1. KGe3As3 (Pnma): r²SCAN+rVV10 largest principal value of the r2SCAN BTE lattice thermal conductivity tensor at 300 K 5.53 W m-1 K-1, gain in phonon thermal conductivity at 300 K on removing isotope scattering (r2SCAN with a dispersion correction) 3.65 %
2. AlInAg2O4 (P-3m1): r2SCAN meta-GGA largest principal value of the r2SCAN BTE lattice thermal conductivity tensor at 300 K 18.13 W m-1 K-1
3. Mg4RbP3 (P4/mmm): r²SCAN+rVV10 largest principal value of the r2SCAN BTE lattice thermal conductivity tensor at 300 K 4.12 W m-1 K-1
4. CoP2 (P21/c): r2SCAN meta-GGA largest principal value of the r2SCAN BTE lattice thermal conductivity tensor at 300 K 64.69 W m-1 K-1
5. CuGaSeS (Cc), temperature: 300: r2SCAN meta-GGA largest principal value of the r2SCAN BTE lattice thermal conductivity tensor at 300 K 8.73 W m-1 K-1, r2SCAN-BTE orientationally averaged lattice thermal conductivity at 300 K in the isotopically pure limit 7.65 W m-1 K-1, fractional four-phonon contribution to the inverse lifetime of heat-carrying phonons at 300 K from Boltzmann transport theory at the r2SCAN level 11.4 %, Λ_50 at 300 K (phonon BTE, r2SCAN) 154.7 nm, lattice contribution to the thermal conductivity along a at 300 K (Boltzmann transport, r2SCAN functional) 7.37 W m-1 K-1, r2SCAN lattice thermal conductivity κ_L in the b direction at 300 K from the phonon Boltzmann equation 6.66 W m-1 K-1
6. ZnMg3Te4 (I-42m), temperature: 300: r²SCAN+rVV10 largest principal value of the r2SCAN BTE lattice thermal conductivity tensor at 300 K 11.02 W m-1 K-1, r2SCAN-BTE orientationally averaged lattice thermal conductivity at 300 K in the isotopically pure limit 11.31 W m-1 K-1, fractional four-phonon contribution to the inverse lifetime of heat-carrying phonons at 300 K from Boltzmann transport theory at the r2SCAN level 19.0 %, Λ_50 at 300 K (phonon BTE, r2SCAN) 219.5 nm, lattice contribution to the thermal conductivity along a at 300 K (Boltzmann transport, r2SCAN functional) 11.02 W m-1 K-1, r2SCAN lattice thermal conductivity κ_L in the b direction at 300 K from the phonon Boltzmann equation 11.02 W m-1 K-1
7. Ca3Ge2O7 (Cmc21): r2SCAN meta-GGA largest principal value of the r2SCAN BTE lattice thermal conductivity tensor at 300 K 5.29 W m-1 K-1
8. GaCd2CuS4 (I-42m): r2SCAN meta-GGA largest principal value of the r2SCAN BTE lattice thermal conductivity tensor at 300 K 5.59 W m-1 K-1
9. InZnAgSe3 (Cm): r2SCAN meta-GGA largest principal value of the r2SCAN BTE lattice thermal conductivity tensor at 300 K 2.06 W m-1 K-1
10. ScNdBr3 (C2/m): r²SCAN+rVV10 largest principal value of the r2SCAN BTE lattice thermal conductivity tensor at 300 K 5.12 W m-1 K-1
11. Cs3AuGe4 (Pmmn): r2SCAN meta-GGA largest principal value of the r2SCAN BTE lattice thermal conductivity tensor at 300 K 0.58 W m-1 K-1
12. CuInSiS4 (I-4), temperature: 300: r2SCAN meta-GGA largest principal value of the r2SCAN BTE lattice thermal conductivity tensor at 300 K 9.55 W m-1 K-1, r2SCAN-BTE orientationally averaged lattice thermal conductivity at 300 K in the isotopically pure limit 7.77 W m-1 K-1, fractional four-phonon contribution to the inverse lifetime of heat-carrying phonons at 300 K from Boltzmann transport theory at the r2SCAN level 16.7 %, Λ_50 at 300 K (phonon BTE, r2SCAN) 145.6 nm, lattice contribution to the thermal conductivity along a at 300 K (Boltzmann transport, r2SCAN functional) 6.80 W m-1 K-1, r2SCAN lattice thermal conductivity κ_L in the b direction at 300 K from the phonon Boltzmann equation 6.80 W m-1 K-1
13. rhombohedral tetraaluminium tricarbide: r2SCAN meta-GGA largest principal value of the r2SCAN BTE lattice thermal conductivity tensor at 300 K 28.51 W m-1 K-1
14. rock-salt scandium(III) nitride: r2SCAN meta-GGA largest principal value of the r2SCAN BTE lattice thermal conductivity tensor at 300 K 39.35 W m-1 K-1
15. In4Se3 (tetraindium triselenide) (Pnnm): r²SCAN+rVV10 largest principal value of the r2SCAN BTE lattice thermal conductivity tensor at 300 K 1.18 W m-1 K-1
16. Ga4CdAs4S (Cm), temperature: 300: r2SCAN meta-GGA largest principal value of the r2SCAN BTE lattice thermal conductivity tensor at 300 K 14.61 W m-1 K-1, r2SCAN-BTE orientationally averaged lattice thermal conductivity at 300 K in the isotopically pure limit 11.87 W m-1 K-1, fractional four-phonon contribution to the inverse lifetime of heat-carrying phonons at 300 K from Boltzmann transport theory at the r2SCAN level 11.9 %, Λ_50 at 300 K (phonon BTE, r2SCAN) 211.1 nm, lattice contribution to the thermal conductivity along a at 300 K (Boltzmann transport, r2SCAN functional) 10.39 W m-1 K-1, r2SCAN lattice thermal conductivity κ_L in the b direction at 300 K from the phonon Boltzmann equation 14.61 W m-1 K-1
17. HfTeSe4 (P2/m): r²SCAN+rVV10 largest principal value of the r2SCAN BTE lattice thermal conductivity tensor at 300 K 6.05 W m-1 K-1
18. ilmenite CdSnO3 (R-3): r2SCAN meta-GGA largest principal value of the r2SCAN BTE lattice thermal conductivity tensor at 300 K 9.29 W m-1 K-1, r2SCAN gain in phonon thermal conductivity at 300 K with all elements monoisotopic 1.48 %
19. Li3AlH6 (trilithium hexahydroaluminate) (R-3): r2SCAN meta-GGA largest principal value of the r2SCAN BTE lattice thermal conductivity tensor at 300 K 6.92 W m-1 K-1
20. hexagonal diyttrium dioxide sulfide (P-3m1): r2SCAN meta-GGA largest principal value of the r2SCAN BTE lattice thermal conductivity tensor at 300 K 17.51 W m-1 K-1
21. AgGaTe2 (I-42d): r2SCAN meta-GGA largest principal value of the r2SCAN BTE lattice thermal conductivity tensor at 300 K 1.73 W m-1 K-1
22. inverse Heusler CoFe2Si, temperature: 300: r2SCAN meta-GGA (remark: without scattering by electrons or spins; metallic, and in good metals electrons carry most of the heat; the lattice part leaves out scattering by electrons, so may be too high) largest principal value of the r2SCAN BTE lattice thermal conductivity tensor at 300 K 31.61 W m-1 K-1, r2SCAN-BTE orientationally averaged lattice thermal conductivity at 300 K in the isotopically pure limit 32.47 W m-1 K-1, lattice contribution to the thermal conductivity along a at 300 K (Boltzmann transport, r2SCAN functional) 31.61 W m-1 K-1, r2SCAN lattice thermal conductivity κ_L in the b direction at 300 K from the phonon Boltzmann equation 31.61 W m-1 K-1, κ_L,c(300 K) from DFT (r2SCAN) + phonon BTE 31.61 W m-1 K-1
23. HfCa2O4 (Pbca), temperature: 300: r2SCAN meta-GGA largest principal value of the r2SCAN BTE lattice thermal conductivity tensor at 300 K 5.82 W m-1 K-1, r2SCAN-BTE orientationally averaged lattice thermal conductivity at 300 K in the isotopically pure limit 5.20 W m-1 K-1, fractional four-phonon contribution to the inverse lifetime of heat-carrying phonons at 300 K from Boltzmann transport theory at the r2SCAN level 6.2 %, Λ_50 at 300 K (phonon BTE, r2SCAN) 37.7 nm, lattice contribution to the thermal conductivity along a at 300 K (Boltzmann transport, r2SCAN functional) 5.82 W m-1 K-1, r2SCAN lattice thermal conductivity κ_L in the b direction at 300 K from the phonon Boltzmann equation 5.08 W m-1 K-1
24. BeGeAs2 (I-42d): r²SCAN+rVV10 largest principal value of the r2SCAN BTE lattice thermal conductivity tensor at 300 K 47.61 W m-1 K-1
25. ZrLa2S5 (Pnma): r2SCAN meta-GGA largest principal value of the r2SCAN BTE lattice thermal conductivity tensor at 300 K 2.68 W m-1 K-1
26. TaLaN3 (P21/c): r2SCAN meta-GGA largest principal value of the r2SCAN BTE lattice thermal conductivity tensor at 300 K 6.79 W m-1 K-1
27. BeZn3Te4 (I-42m), temperature: 300, grain: 50: r2SCAN meta-GGA largest principal value of the r2SCAN BTE lattice thermal conductivity tensor at 300 K 14.90 W m-1 K-1, r2SCAN-BTE orientationally averaged lattice thermal conductivity at 300 K in the isotopically pure limit 15.10 W m-1 K-1, fractional four-phonon contribution to the inverse lifetime of heat-carrying phonons at 300 K from Boltzmann transport theory at the r2SCAN level 13.4 %, Λ_50 at 300 K (phonon BTE, r2SCAN) 285.4 nm, lattice contribution to the thermal conductivity along a at 300 K (Boltzmann transport, r2SCAN functional) 14.90 W m-1 K-1, r2SCAN lattice thermal conductivity κ_L in the b direction at 300 K from the phonon Boltzmann equation 14.90 W m-1 K-1
28. CaSb2Te4 (R-3m): r²SCAN+rVV10 largest principal value of the r2SCAN BTE lattice thermal conductivity tensor at 300 K 2.69 W m-1 K-1
29. chalcopyrite copper gallium ditelluride: r2SCAN meta-GGA largest principal value of the r2SCAN BTE lattice thermal conductivity tensor at 300 K 11.84 W m-1 K-1
30. Ga5CuSe8 (P-42m): r2SCAN meta-GGA largest principal value of the r2SCAN BTE lattice thermal conductivity tensor at 300 K 7.32 W m-1 K-1
31. Mg3HgO4 (Pmn21): r²SCAN+rVV10 largest principal value of the r2SCAN BTE lattice thermal conductivity tensor at 300 K 13.35 W m-1 K-1
32. Li4Ge3SiO10 (P1): r2SCAN meta-GGA largest principal value of the r2SCAN BTE lattice thermal conductivity tensor at 300 K 11.33 W m-1 K-1